* Pt3PdGeSi3 in Pm: MACE-MPA-0 (machine-learned potential) shear modulus (Hill average) 60.54 GPa, Young's modulus (Hill average) 162.2 GPa
* TiWAl₂Co₂ intermetallic in Pm, monoclinic: EAM (force field) volume 15 Å³ per atom
* tantalum niobium vanadium oxide (TaNb₂VO₁₀) in Pm, monoclinic, under an applied pressure of 4 GPa: PBE+U electron effective mass 1.59 electron masses
* iron cobalt sulfide (FeCo₃S₈) in R3̄, rhombohedral, (0001) biaxial strain, ε = -2%: DFT-LDA density of states within about 0.4 eV of the Fermi level 0.587 states/eV per atom, spin polarisation near the Fermi level 24.12 %, largest spin moment on one atom 0.601 μB